Crystal, Symmetry, System, Theory, Remark, Average electron effective mass [mₑ]
Y2Ga3Al3N8, Pm, -, optB88-vdW, -, 0.26
PbSnZr₂Sr₄O₁₂, No. 83, -, vdW-DF-cx, -, 0.38
AlSe (aluminum monoselenide), No. 12, "freestanding sheet, 4 layers", PBEsol+D3(BJ), -, 0.37
Ca3As2O8, R-3m, -, DFT (PBEsol), -, 0.43
HfTiZr2O8, P1, -, DFT (PBE), doubtful, 4.08
Zn₃BeS₄, No. 215, -, TPSS, -, 0.23
Ga₃AlZn₆O₁₂, No. 6, -, DFT (PBE), -, 0.19
monoclinic GaTe, C2/m, -, r2SCAN+D3(BJ), -, 0.24